rVV10 run on rhombohedral HgSe2Sn (space group R3m), 2D sheet, 1 monolayer (remark: doubtful) finished: ionization potential = 5.09 eV
DFT-LDA run on monoclinic I2NbSeTe (space group C2/m), 2D sheet, 1 monolayer finished: ionization potential = 4.90 eV
HLE16 run on orthorhombic Cu2GeS2Te (space group Imm2), (100) face, film thickness 7.8 Å finished: ionization potential = 6.58 eV
HSE06 hybrid DFT run on orthorhombic CaH4Pt (space group Immm), (100) face, film thickness 3.9 Å finished: ionization potential = 6.68 eV
rev-vdW-DF2 run on monoclinic S2Se8Sn5 (space group C2/m), 2D sheet, 2 layers thick finished: ionization potential = 6.19 eV
HSE06+D3(BJ) run on orthorhombic Bi2S3Sb2Se3 (space group Pmc21), 2D sheet, 1 monolayer (remark: doubtful) finished: ionization potential = 5.96 eV
HSE06 hybrid DFT run on CsSrBiBr6 (space group P312), (11-20) surface, 7.6 Å film finished: ionization potential = 6.91 eV
HSE03 run on tetragonal Al2As2InSb (space group I-4m2), (100) face, film thickness 4.2 Å finished: ionization potential = 5.43 eV
DFT (PBEsol) run on Bi4Sb2SeTe8, 2D sheet finished: ionization potential = 5.15 eV
HISS run on monoclinic GaI5Na4 (space group C2/m), (100) face, film thickness 13.1 Å finished: ionization potential = 5.79 eV
r2SCAN+rVV10 run on tetragonal Cd2Hg2Se5Zn (space group I-4m2), (100) face, film thickness 8.5 Å finished: ionization potential = 5.68 eV
r2SCAN meta-GGA run on tetragonal LaNPRh (space group P4/nmm), (100) face, film thickness 3.9 Å finished: ionization potential = 2.98 eV
r2SCAN+SOC run on rhombohedral F6RaW (space group R-3m), (11-20) face, film thickness 11.4 Å finished: ionization potential = 3.62 eV
HSE12 run on tetragonal F6MgRa2 (space group I4/mmm), (100) face, film thickness 6.1 Å finished: ionization potential = 9.30 eV
HISS run on orthorhombic magnesium orthogermanate (space group Pbam), (010) face, film thickness 9.0 Å finished: ionization potential = 8.31 eV
DFT-LDA run on triclinic F2NbS2 (space group P-1), 2D sheet, 1 monolayer finished: ionization potential = 5.70 eV
r2SCAN+D3(BJ) run on LaAlWO6 (space group P312), (11-20) surface, 7.6 Å film finished: ionization potential = 6.91 eV
TASK run on rhombohedral Cl6Cu2Sn (space group R3), 2D sheet, 4 layers thick (remark: doubtful) finished: ionization potential = 5.51 eV
SG4 run on CsRb4I5 (space group R-3m), (11-20) surface, 5.2 Å film finished: ionization potential = 5.33 eV
r2SCAN meta-GGA run on tetragonal GeHfSe (space group P4/nmm), (100) face, film thickness 7.4 Å finished: ionization potential = 4.63 eV
HSEsol run on PtSe4V, point defect P_Se (site 3 of 4) in a sheet, 3.12% P doping finished: ionization potential = 5.71 eV
HSE06 hybrid DFT run on cubic F6NaRb2Rh (space group Fm-3m), (110) face, film thickness 6.0 Å finished: ionization potential = 6.41 eV
AM05 run on triclinic SScSe (space group P-1), (100) face, film thickness 14.9 Å finished: ionization potential = 4.39 eV
DFT-LDA run on monoclinic BiSb3Se4Te2 (space group Cm), 2D sheet, 3 layers thick (remark: doubtful) finished: ionization potential = 5.51 eV